Computed values

PBEsol predicts that rhombohedral ordered ZnS0.25Te0.75 in R3m has an electron effective mass m* of 0.11 m₀.